* ZnSe [F-43m, No. 216], (110) antiphase boundary, laterally shifted from the ideal geometry, 3% out-of-plane compression, constant-stress work term included: PBEsol on r²SCAN geometries (remark: not checked against measurements) fault energy 1799 mJ/m²
* FeAl [Pm-3m, No. 221], (112) antiphase boundary, one half-crystal displaced by 1/2[11-1] relative to the other: PBEsol on r²SCAN geometries (remark: the same calculation in r2SCAN missed its lab check) fault energy 532 mJ/m²
* ZnTe [F-43m], coherent twin boundary on (111), a rotation twin, under 3% tensile strain along the plane's normal, counting the work against that constant stress: PBEsol on r²SCAN geometries (remark: not checked against measurements) fault energy 7.4 mJ/m²
* InP [F-43m, No. 216], coherent (111) twin boundary, rotation twin, electron density of 10×10²⁰ /cm³ in the conduction band: r2SCAN (remark: not checked against measurements) fault energy 9.8 mJ/m²
* Pt3Ti [Pm-3m, No. 221], coherent (111) twin boundary: PBEsol on r²SCAN geometries (remark: not checked against measurements) fault energy -45.0 mJ/m²
* CdS [P63mc], inclusion of four cubically stacked layers on (0001), both faces together: r2SCAN (remark: not checked against measurements) fault energy 24.5 mJ/m², fault energy before relaxation 24.7 mJ/m²
* Pt [Fm-3m, No. 225], coherent (111) twin boundary, biaxially stretched by 2% in the plane: RPBE on r²SCAN geometries (remark: not checked against measurements) fault energy 164 mJ/m²
* Rh [Fm-3m, No. 225], (111) intrinsic stacking fault: r2SCAN fault energy 248 mJ/m², fault energy before relaxation 253 mJ/m²